First-principles data

- AlOs₂Ta (Fm-3m), Zn substitutional on Al, site fraction 1/8: DFT (PBE) (remark: doubtful: the average over energy may be far from the value at the Fermi level itself, and can even change the other way) density of states within about 0.4 eV of the Fermi energy 0.149 states/eV per atom
- NbTa₂C₃ (P-3m1): revTPSS density of states within about 0.4 eV of the Fermi energy 0.315 states/eV per atom
- Si₄Ge₃C (P-43m), Mg substitutional on Si, site fraction 1/16: DFT (PBEsol) density of states within about 0.4 eV of the Fermi energy 0.211 states/eV per atom
- CdNaO₂ (R-3m), Mn substitutional on Cd, 14.3% Mn-doped: DFT (PBEsol) density of states within about 0.4 eV of the Fermi energy 0.538 states/eV per atom, spin polarisation of the electronic states near the Fermi level -61.65 %, net magnetic moment of the simulation cell (spin only) 2.002 Bohr magnetons, largest on-site spin moment 1.847 Bohr magnetons